First-principles data

We ran r²SCAN on MoWV (P3m1) and found that its volume is 14.9 Å³ per atom.